DFT results

The reaction MeSH → SMe* + H* (by S-H scission, opening one of the surface's Si-O bonds; MeSH = methanethiol) on amorphous SiO₂ with 4.1×10¹⁴ OH/cm² (lateral cell area: 1.45 nm²) was studied in HSE06-D3(BJ)//r²SCAN+rVV10 (remark: r2SCAN+rVV10 missed its lab check on barriers; a lower path may exist; one patch of a glass that a learned potential made; the slab has a lower form), where its surface reaction barrier starting from the adsorbed state equals 1.82 eV and its apparent activation energy relative to the separated reactants equals 1.06 eV. Within r²SCAN+rVV10, the reaction O-H* + O-HfCl3* → (O)2HfCl2* + HCl (later ligand exchange; following O-H* + HfCl4 → O-HfCl3* + HCl; the grafted Hf is bonded to one O and one OH of the surface) on mixed OH- and H-terminated Si(100)-(2×1), one of each on every dimer, OH all on one side of the dimer row (1.18 nm² slab cell) (remark: this method missed its lab check on barriers) is found to have a reaction barrier of 0.64 eV, an energy barrier of the reverse surface reaction, from adsorbed products of 0.27 eV and an energetic span of the reaction path, desorption included (largest rise from any state to a later one) of 0.82 eV.